Simulation summary

formula  space group  case  measured  functional  remark  magnetization M [Bohr magnetons per atom]
tetragonal UIrGa5  P4/mmm  -  -  PBEsol+SOC  -  0.00
orthorhombic FeTe  Cmcm  constrained to the VTe lattice  -  DFT (LDA)  -  0.00
rhombohedral La2NiVO6  R-3  external pressure of 4.5 GPa  -  DFT (r2SCAN)  -  0.10
Fe3In  P63/mmc  spins parallel  -  rev-vdW-DF2  -  1.66
monoclinic RuFeP2  P21/m  -  -  DFT (r2SCAN)  -  0.11
hexagonal TiCo7  P-6m2  -0.75% biaxial strain parallel to (0001)  -  DFT (PBEsol)  doubtful  1.01
tetragonal Cr2Ru3Sn  P4/mmm  -  -  optB88-vdW  -  0.55
hexagonal CdCeCu2  P63/mmc  -  -  DFT (r2SCAN)  -  0.29
C4H24Cl2N8NiO8Te4  P-1  -  -  hybrid DFT (HSE06)  -  0.04
trigonal SrFeCr2O8  P-3m1  -  -  optB88-vdW+U  -  0.33
monoclinic Hf2VS2Se4  Cm  -  -  rev-vdW-DF2  -  0.13
orthorhombic BaAg2MnS4  I222  -  -  DFT (r2SCAN)  -  0.40
Ni2AuZn  P4/mmm  at 5 GPa  -  DFT (PBEsol)  -  0.12
B20 MnSi  -  external pressure of 10 GPa  MnSi (P213) at ambient pressure: saturation moment per atom = 0.2 μB (below Curie temperature)  v2-sregTM  -  0.50
monoclinic VSnSe3Te  Pm  -  -  rev-vdW-DF2  -  0.08
orthorhombic Hg2MnPN4  Fmm2  -  -  r²SCAN-L  -  0.00
tetragonal Sr2NiO3Cl  P4/nmm  -  -  DFT (PBEsol)  -  0.13
orthorhombic MnPt2Al  Cmmm  -  -  PBEsol+SOC  not the ground state  1.01
CoAg  R-3m  spins alternating (11-20) planes  -  DFT (PBEsol)  -  0.00
orthorhombic Mn5Pt  Cmmm  +1.12% [001]/[100] shear strain  -  DFT (PBEsol)  -  0.00
Ca2CrO4  I4/mmm  -  -  optPBE-vdW  -  0.28
tetragonal BaRuO4  I41/a  constrained to the CaRuO4 lattice  -  hybrid DFT (HSE06)  -  0.33
rhombohedral VSnNbS6  R3  -  -  TASK  -  0.17
hexagonal MnFe6Ge6  P6/mmm  -  -  SOGGA  -  1.11